Compound; Symmetry; System; Functional; Remark; Result
CaLa4Se5; I4/m; neutral C interstitial, 30-atom cell, from the pure elements; DFT (PBEsol); -; formation energy E_f 2.3 eV
ordered Mg0.25Zn0.75S0.25Se0.75; P3m1, trigonal; -; hybrid DFT (HSE06); -; calculated minimum direct band gap 2.671 eV
Ba2Ag3In6; P-62m, hexagonal; -; DFT (PBEsol); -; cell volume per atom 27 Å^3/atom
Y8CP3Se3; R-3m, rhombohedral; neutral He interstitial defect (He_i), 30-atom host supercell, chemical potentials taken from the elemental phases; SCAN+rVV10; doubtful: it includes the strain energy of another functional's geometry; formation energy E_f 0.8 eV
BeZn3Se4; R3m, rhombohedral; Cl-on-Se substitution (Cl_Se) (site 4 of 4), sublattice concentration 1/16; rMS-RPBEl; doubtful: it includes the strain energy of another functional's geometry; substitution energy E_sub 1.8 eV
B-type Sc2O3; C2/m, monoclinic; Cu-on-Sc substitution (Cu_Sc) (site 2 of 3), sublattice concentration 1/12; hybrid DFT (HSE06); doubtful: the result may have an error that comes from the set-up or the analysis; average distance from the dopant site to its 6 nearest neighbors 2.158 angstrom
MgSnPAs; Cc, monoclinic; -; DFT (r2SCAN); -; formation energy -0.4 eV atom⁻¹
CuS2; R-3m, rhombohedral; neutral Cu-on-S antisite (Cu_S), supercell of 24 atoms, under copper-rich conditions; DFT (PBEsol); -; formation energy E_f 0.8 eV
Lu3TlC; Pm-3m, cubic; Cl-on-C substitution (Cl_C), sublattice concentration 1/8; hybrid DFT (HSE06); -; density of states N(E) averaged over approximately E_F ± 0.4 eV 0.250 states/eV per atom
AlSiP3; Pnma; (001) surface, 12.1 Å film; DFT (PBEsol); -; γ_surf 0.8 J/m^2
La6Ir2PtNi; R3, rhombohedral; -; MS-B86bl; -; density of states N(E) averaged over approximately E_F ± 0.4 eV 0.750 states/eV per atom
Pt3Zn2; P4/mmm; (110) surface, 4.0 Å film; BEEF-vdW; doubtful: it includes the strain energy of another functional's geometry; γ_surf 1.5 J/m^2
BeCdGe2As4; I-4, tetragonal; neutral Ge-on-As antisite (Ge_As), 32-atom host supercell, chemical potentials taken from the elemental phases; r2SCAN+rVV10; doubtful: it includes the strain energy of another functional's geometry; formation energy E_f 1.0 eV
Na2LiScCl6; R3, rhombohedral; Cd-on-Na substitution (Cd_Na) (site 2 of 2), sublattice concentration 1/6; DFT (PBEsol); -; "net spin magnetic moment per cell 1 Bohr magnetons; highest spin moment of any atom 0.366 Bohr magnetons"
LiBa4B3N6; Im-3m, cubic; -; DFT (r2SCAN); -; electron band mass 0.55 m_0
Si4SOSe6; Cm, monoclinic; -; HSE06+D3; -; "D_calc 3.114 g/cm^3; average nearest-neighbor distance ⟨d_NN⟩ 2.107 angstrom; a 11.94 angstrom; b-axis length 5.601 angstrom; c 11.32 angstrom; angle between the a and c axes of the conventional cell 116.7 degrees"